DFT results

ordered Mo0.5W0.5Rh2 (P-1) was studied in r2SCAN+SOC (remark: doubtful: it includes the strain energy of another functional's geometry), where its energy of mixing from MoRh2 and WRh2 in the Cmcm structure equals -0.200 meV/atom.